Calculated properties

Crystal	System	Method	Remark	avg. NN bond length at the Se atom [Å]	Distance from Se to its closest neighboring atom [Å]	Longest Se nearest-neighbor bond length [Å]	Distance of Se from the ideal lattice position [Å]	Average nearest-neighbor distance of the replaced atom in the undoped crystal [Å]	Mean lattice strain Δa/a on cell relaxation [%]
selenium-doped 4H-SiC (P6_3mc) containing 1.3×10²¹ cm⁻³ of substitutional Se_Si (2.78% of that sublattice)	periodic array of neutral dopants, site beside 4 C (quasi-cubic), at the undoped r2SCAN lattice, site symmetry 3m	r²SCAN	not checked against measurements; another form is close in energy, and other methods may prefer it	2.088	2.087	2.089	0.01	1.885	0.410